Q: What does DFT-r2SCAN give for tetragonal La6Pt4Sn3 (I4/mcm, No. 140)?
A: The atomic volume is 28 Å^3/atom.

Q: What does DFT-r2SCAN give for rhombohedral CaSe (calcium selenide) (R-3m, No. 166)?
A: The bulk modulus B is 51 GPa.
Measurements on CaSe (NaCl type, Fm-3m) find a bulk modulus of 49 GPa (mean cation polyhedral modulus, equals crystal's by symmetry).

Q: What does DFT-HSE06 give for tetragonal BeCdSe2 (I-42d, No. 122)?
A: The calculated minimum vertical gap between the valence and conduction bands is 2.78 eV, the calculated electronic band gap Eg with SOC included is 2.66 eV, the volumetric mass density is 5.24 g/cc and the decomposition energy ΔEd (compound minus competing phases) is 35 meV per atom.

Q: What does DFT-r2SCAN give for FeAl7Ta16O48 (Cmmm)?
A: The magnetic moment is 0.0 Bohr magnetons per atom.

Q: What does DFT-r2SCAN give for La3Co4Si2B2Br (Amm2)?
A: The atomic volume is 18 Å^3/atom.

Q: What does DFT-r2SCAN give for AgAuSe (P21/m)?
A: The atomic volume is 22 Å^3/atom.

Task: estimate the DFT-r2SCAN result for a helium interstitial in monoclinic Al18Ga4Mg2Na2NiO41Ti2 (C2/m, No. 12).
Answer: binding energy (BE) of one additional He atom -0.27 eV, relaxation volume of one He interstitial -2.4 Å^3 and net cell magnetic moment change ΔM for one added He atom 0.00 μB

Task: estimate the HSE06 with spin-orbit coupling where it matters, over all directions result for Mg2Be4GaAl3N8 (P-3m1).
Answer: CBM effective mass 0.35 m_0

Q: What does r2SCAN+rVV10 give for a (001) slab of monoclinic CuCrO4 (copper(II) chromate) (P21/m, No. 11)?
A: The ionization potential (semilocal DFT) is 8.23 eV and the semi-local DFT electron affinity (EA) is 7.43 eV.

Task: estimate the DFT-PBEsol result for cubic Ba7Nb4O24RbSc4 (P-43m, No. 215).
Answer: volumetric mass density 5.99 g/cc, decomposition energy ΔEd (compound minus competing phases) 20 meV per atom and total density of states (TDOS) at EF 0.36 per eV per atom

Task: estimate the DFT-r2SCAN result for hexagonal MgSe (magnesium selenide) (P63/mmc, No. 194).
Answer: ΔEf -1.5 eV/atom
In the lab, MgSe (NaCl type (B1), Fm-3m) shows a formation enthalpy of -272 kJ/mol (298 K).

Q: What does DFT-r2SCAN give for tetragonal Cu2Mg5Te16Zn10 (I-42m, No. 121)?
A: The ΔEf is -0.6 eV/atom.

Q: What does the study of a defect (r2SCAN+rVV10, along one configuration coordinate) give for a substitutional arsenic impurity at the selenium site in tetragonal BeSe4Zn3 (I-42m, No. 121)?
A: The width of the acceptor-related luminescence band at room temperature is 0.32 eV and the Huang-Rhys factor of the defect is 10.4.

Q: What does DFT-PBEsol give for the cubic AuCdMg (110) surface (F-43m, No. 216)?
A: The specific surface energy is 0.8 J m⁻².

Q: What does DFT-r2SCAN give for tetragonal Pt26Sc5Te10 (I-4, No. 82)?
A: The calculated bandgap is 0.0 eV.

Q: What does DFT-r2SCAN give for orthorhombic AgBa2O3 (Pbcm, No. 57)?
A: The bulk modulus B is 78 GPa.

Task: estimate the DFT-r2SCAN result for orthorhombic B4Co6HfSc (Pmmm, No. 47).
Answer: shear modulus 158 GPa and modulus of elasticity in tension 391 GPa

Q: What does DFT-PBEsol give for orthorhombic Ba4CdInPt4Zn2 (P222, No. 16)?
A: The ΔEf is -0.6 eV/atom.

Task: estimate the r2SCAN+rVV10 result for orthorhombic SeO2 (selenium dioxide) (Ama2, No. 40).
Answer: magnetic moment 0.0 Bohr magnetons per atom

Task: estimate the DFT-r2SCAN result for the (10-10) surface of BaZnSiO4 (P63).
Answer: specific surface energy 1.0 J m⁻²

Q: What does r2SCAN+rVV10 give for HP3-silicon disulfide?
A: The magnetic moment is 0.0 Bohr magnetons per atom.

Task: estimate the DFT-r2SCAN result for the (113) surface of VGaGe (Fdd2).
Answer: specific surface energy 1.4 J m⁻²

Task: estimate the DFT-r2SCAN result for hexagonal Hf5In3 (P63/mcm, No. 193).
Answer: bulk modulus B 113 GPa

Q: What does DFT-r2SCAN give for the orthorhombic BaCuLiTe2 (013) surface (Fddd, No. 70)?
A: The specific surface energy is 0.3 J m⁻².

Task: estimate the DFT-r2SCAN result for the orthorhombic Co3FeMn4 (101) surface (Immm, No. 71).
Answer: WF 3.8 eV

Q: What does DFT-r2SCAN give for cubic C4PbSi3 (P-43m, No. 215)?
A: The volumetric mass density is 5.90 g/cc, the decomposition energy ΔEd (compound minus competing phases) is 520 meV per atom and the atomization energy per atom is 5.61 eV/atom.

Q: What does r2SCAN+rVV10 give for monoclinic As4GeLiSi3 (Cm, No. 8)?
A: The bulk modulus B is 27 GPa.

Task: estimate the DFT-r2SCAN result for orthorhombic Cu3NaO12Ti4 (Cmmm, No. 65).
Answer: atomic volume 10 Å^3/atom

Q: What does G₀W₀@r2SCAN give for rhombohedral Li2O6TaV (R3, No. 146)?
A: The calculated QP gap at the G0W0 level is 4.14 eV.

Task: estimate the DFT-r2SCAN result for orthorhombic N4OSiThY2 (Fmm2, No. 42).
Answer: volumetric mass density 7.46 g/cc, decomposition energy ΔEd (compound minus competing phases) 106 meV per atom and atomization energy per atom 6.61 eV/atom

Task: estimate the DFT-r2SCAN result for ScZr2B6 (R-3m).
Answer: atomic volume 10 Å^3/atom

Q: What does DFT-HSE06 give for orthorhombic CaDyO4Sc (Pnma, No. 62) (remark: 4f levels left out)?
A: The calculated minimum vertical gap between the valence and conduction bands is 5.05 eV and the calculated electronic band gap Eg with SOC included is 5.04 eV.